{"formula": "gas-phase dissociative ionization e⁻ + OsMe3 → OsMe2⁺ + CH3 + 2 e⁻", "xc": "CCSD(T)//ωB97X-D3(BJ)", "remark": "not checked against measurements", "minimum energy thermochemically required for the reaction at 0 K [eV]": 10.11}
{"formula": "reaction GeH2Br2(g) + e⁻ → GeH2Br⁺(g) + Br(g) + 2e⁻", "xc": "B2GP-PLYP-D3(BJ)//ωB97X-D3(BJ)", "remark": "not checked against measurements", "minimum energy thermochemically required for the reaction at 0 K [eV]": 11.25}
{"formula": "the gas-phase dissociative ionization e⁻ + VO2Cl → VOCl + O⁺ + 2 e⁻", "xc": "ωB97M-V//ωB97X-D3(BJ)", "remark": "not checked against measurements; unsure, as CCSD(T) disagrees", "minimum energy thermochemically required for the reaction at 0 K [eV]": 18.73}
{"formula": "the gas-phase dissociative electron attachment e⁻ + InMe2(iBu) → InMe(iBu)⁻ + CH3", "xc": "B2GP-PLYP-D3(BJ)//ωB97X-D3(BJ)", "remark": "not checked against measurements", "minimum energy thermochemically required for the reaction at 0 K [eV]": 1.34}
{"formula": "gas-phase dissociative ionization e⁻ + WO2(OiPr)2 → WO(OiPr)2 + O⁺ + 2 e⁻", "xc": "B2GP-PLYP-D3(BJ)//ωB97X-D3(BJ)", "remark": "not checked against measurements", "minimum energy thermochemically required for the reaction at 0 K [eV]": 20.77}
{"formula": "the gas-phase dissociative ionization e⁻ + Ni(CO)(N2) → Ni(N2) + CO⁺ + 2 e⁻", "xc": "ωB97M-V//ωB97X-D3(BJ)", "remark": "not checked against measurements", "minimum energy thermochemically required for the reaction at 0 K [eV]": 16.29}
{"formula": "gas-phase dissociative electron attachment e⁻ + Zr(NEt2) → Zr + NEt2⁻", "xc": "B2GP-PLYP-D3(BJ)//ωB97X-D3(BJ)", "remark": "not checked against measurements; a ground state's spin is unsure; an atom's spin-orbit lowering may be too small", "minimum energy thermochemically required for the reaction at 0 K [eV]": 2.84}
{"formula": "the gas-phase dissociative electron attachment e⁻ + RhMeF → RhMe + F⁻", "xc": "PBE0-D3(BJ)//ωB97X-D3(BJ)", "remark": "not checked against measurements; a ground state's spin is unsure", "minimum energy thermochemically required for the reaction at 0 K [eV]": 0.50}
{"formula": "the gas-phase dissociative electron attachment e⁻ + SnH2(OMe) → SnH(OMe) + H⁻", "xc": "B2GP-PLYP-D3(BJ)//ωB97X-D3(BJ)", "remark": "not checked against measurements", "minimum energy thermochemically required for the reaction at 0 K [eV]": 0.85}
{"formula": "the gas-phase dissociative electron attachment e⁻ + ZnEt(OSiMe3) → ZnEt⁻ + OSiMe3", "xc": "PBE0-D3(BJ)//ωB97X-D3(BJ)", "remark": "not checked against measurements", "minimum energy thermochemically required for the reaction at 0 K [eV]": 3.65}
{"formula": "loss of H⁻ from NiHI on gas-phase electron attachment to leave neutral NiI", "xc": "B2GP-PLYP-D3(BJ)//ωB97X-D3(BJ)", "remark": "not checked against measurements", "minimum energy thermochemically required for the reaction at 0 K [eV]": 1.10}
{"formula": "the gas-phase dissociative electron attachment e⁻ + Al(allyl) → Al + allyl⁻", "xc": "ωB97M-V//ωB97X-D3(BJ)", "remark": "not checked against measurements", "minimum energy thermochemically required for the reaction at 0 K [eV]": 2.26}
{"formula": "the gas-phase dissociative ionization e⁻ + Hf(EtCp)(NMe2)3 → Hf(NMe2)3 + EtCp⁺ + 2 e⁻", "xc": "ωB97M-V//ωB97X-D3(BJ)", "remark": "not checked against measurements; a ground state's spin is unsure", "minimum energy thermochemically required for the reaction at 0 K [eV]": 12.38}
{"formula": "gas-phase negative ion formation via e⁻ + YFCl2 → YCl2⁻ + F", "xc": "CCSD(T)//ωB97X-D3(BJ)", "remark": "not checked against measurements", "minimum energy thermochemically required for the reaction at 0 K [eV]": 5.19}
{"formula": "gas-phase dissociative electron attachment e⁻ + InMeBr → InBr⁻ + CH3", "xc": "r²SCAN-D4//ωB97X-D3(BJ)", "remark": "not checked against measurements", "minimum energy thermochemically required for the reaction at 0 K [eV]": -0.05}
{"formula": "the gas-phase dissociative electron attachment e⁻ + GeCpMe3 → GeMe3 + Cp⁻", "xc": "B2GP-PLYP-D3(BJ)//ωB97X-D3(BJ)", "remark": "not checked against measurements", "minimum energy thermochemically required for the reaction at 0 K [eV]": 1.04}